{"formula": "trigonal Se2W", "sg": "P-3m1, No. 164", "case": "at 8 GPa", "xc": "OFR2", "remark": "doubtful: it includes the strain energy of another functional's geometry", "ΔH relative to P-6m2 [meV/atom]": 173.1}